Calculated properties

| crystal | symmetry | method | remark | electron band mass [m_0] |
|---|---|---|---|---|
| orthorhombic Ca₂Ti₂S₃O₃ | Fmm2 | r2SCAN | doubtful | 0.61 |